Computed values

r2SCAN gives an interstitial phosphorus atom (P_i) in Ni2Si (dinickel silicide) (Pnma) (kick-out configuration with P on the Si site, in equilibrium with 1 bar PH3 and 1 bar H2, provided no compound precipitates) (remark: not checked against measurements; the lowest interstitial has a host atom off its site, which may take a high barrier to reach; in the undisturbed crystal it would dissolve less, bind to vacancies more strongly and perhaps move faster) a log10 of the phosphorus solubility (atoms per host atom) at 100 °C of -43.7, a log10 of the phosphorus solubility (atoms per host atom) at 400 °C of -24.2 and a log10 of the phosphorus solubility (atoms per host atom) at 800 °C of -15.0.
RPBE on rescaled r2SCAN geometries predicts that an interstitial phosphorus atom (P_i) in W (tungsten) (Pm-3n) (PH3 and H2 partial pressures of 1 bar each, compound formation neglected) (remark: not checked against measurements) has a log10 of the phosphorus solubility (atoms per host atom) at 100 °C of -50.9, a log10 of the phosphorus solubility (atoms per host atom) at 400 °C of -28.1 and a log10 of the phosphorus solubility (atoms per host atom) at 800 °C of -17.4.
PBEsol on rescaled r2SCAN geometries predicts that interstitial P in Pd (Fm-3m) (under 1 bar of P2, if no compound forms) (remark: not checked against measurements; run without spin, though r2SCAN would give the crystal moments; beyond the dilute limit, so only a formal value) has a log10 of the phosphorus solubility (atoms per host atom) at 100 °C of 24.1, a log10 of the phosphorus solubility (atoms per host atom) at 400 °C of 11.1 and a log10 of the phosphorus solubility (atoms per host atom) at 800 °C of 5.2.
PBEsol on rescaled r2SCAN geometries predicts that an interstitial phosphorus atom (P_i) in PtAl2 (platinum dialuminide) (Fm-3m) (P pushes one Pt aside and takes its lattice position, P2 atmosphere at 1 bar, barring compound formation) (remark: not checked against measurements; the lowest interstitial has a host atom off its site, which may take a high barrier to reach; in the undisturbed crystal it would dissolve less, bind to vacancies much more strongly and perhaps move faster; beyond the dilute limit, so only a formal value) has a log10 of the phosphorus solubility (atoms per host atom) at 100 °C of 13.1, a log10 of the phosphorus solubility (atoms per host atom) at 400 °C of 5.5 and a log10 of the phosphorus solubility (atoms per host atom) at 800 °C of 2.0.
r2SCAN+rVV10 on rescaled r2SCAN geometries predicts that an interstitial phosphorus atom (P_i) in Ni3Si (trinickel silicide) (Pm-3m) (at 1 bar P2, assuming no compound formation) (remark: not checked against measurements; the small cell strains the interstitial, raising its energy) has a log10 of the phosphorus solubility (atoms per host atom) at 100 °C of -30.8, a log10 of the phosphorus solubility (atoms per host atom) at 400 °C of -18.9 and a log10 of the phosphorus solubility (atoms per host atom) at 800 °C of -13.4.
r2SCAN+rVV10 on rescaled r2SCAN geometries gives interstitial P in TiC (Fm-3m) (P takes a site of C and pushes that atom out, under 1 bar of P2, if no compound forms) (remark: not checked against measurements; the lowest interstitial has a host atom off its site, which may take a high barrier to reach; in the undisturbed crystal it would dissolve less, bind to vacancies more strongly and perhaps move faster) a log10 of the phosphorus solubility (atoms per host atom) at 100 °C of -46.7, a log10 of the phosphorus solubility (atoms per host atom) at 400 °C of -27.6 and a log10 of the phosphorus solubility (atoms per host atom) at 800 °C of -18.8.
RPBE on rescaled r2SCAN geometries gives interstitial P in TiSi2 (Cmcm) (P takes a site of Si and pushes that atom out, under 1 bar each of PH3 and H2, if no compound forms) (remark: not checked against measurements; the lowest interstitial has a host atom off its site, which may take a high barrier to reach; in the undisturbed crystal it would dissolve less, bind to vacancies more strongly and perhaps move faster) a log10 of the phosphorus solubility (atoms per host atom) at 100 °C of -57.1, a log10 of the phosphorus solubility (atoms per host atom) at 400 °C of -31.2 and a log10 of the phosphorus solubility (atoms per host atom) at 800 °C of -19.0.
r2SCAN predicts that an interstitial phosphorus atom (P_i) in WSi2 (tungsten disilicide) (I4/mmm) (PH3 and H2 partial pressures of 1 bar each, compound formation neglected) (remark: not checked against measurements) has a log10 of the phosphorus solubility (atoms per host atom) at 100 °C of -87.9, a log10 of the phosphorus solubility (atoms per host atom) at 400 °C of -48.3 and a log10 of the phosphorus solubility (atoms per host atom) at 800 °C of -29.8.
r2SCAN+rVV10 on rescaled r2SCAN geometries predicts that an interstitial phosphorus atom (P_i) in NbAl3 (niobium trialuminide) (I4/mmm) (at 1 bar P2, assuming no compound formation) (remark: not checked against measurements) has a log10 of the phosphorus solubility (atoms per host atom) at 100 °C of -45.9, a log10 of the phosphorus solubility (atoms per host atom) at 400 °C of -27.5 and a log10 of the phosphorus solubility (atoms per host atom) at 800 °C of -18.8.